DFT results

Task: estimate the LDA result for a (110)-oriented surface of GaCo$_{2}$Ge (Fm$\bar{3}$m) (8.1 Å thick film) (remark: doubtful: it includes the strain energy of another functional's geometry).
Answer: surface energy 1.29 J/m²

Task: estimate the HISS result for the (11-20) surface of Al (R-3m) (11.4 Å film) (remark: doubtful: it includes the strain energy of another functional's geometry).
Answer: surface energy 1.05 J/m²
In the lab, Al (fcc, Fm-3m) shows a mean surface energy of 1.14 J/m².

Task: estimate the HISS result for a (001)-oriented surface of Ga$_{2}$Rh$_{4}$Mg$_{5}$ (P$\bar{1}$) (14.9 Å thick film) (remark: doubtful: it includes the strain energy of another functional's geometry).
Answer: surface energy 1.74 J/m²

Q: What does LDA give for a (010)-oriented surface of orthorhombic KCNS (16.4 Å thick film) (remark: doubtful: it includes the strain energy of another functional's geometry)?
A: The surface energy is 0.26 J/m².